First-principles data

a search for hops corrected in HSE06 (with a learned potential, which alone relaxed some or all structures) run on RbVF6 (space group R-3, #148), ion: F, by: vacancy, directions: 3 (remark: here with no correction for the supercell's size) finished: HSE06 migration energy for three-dimensional vacancy-mediated F diffusion = 0.26 eV
HSE06 (on a learned potential's structures, which DFT didn't relax again where its forces were small, with any size correction from that potential's own relaxations, and in HSE06's lattice) run on RbPbF3 (space group Pnma), ion: F, by: vacancy, directions: 3 (remark: here with no correction for the supercell's size) finished: HSE06 migration energy for three-dimensional vacancy-mediated F diffusion = 0.18 eV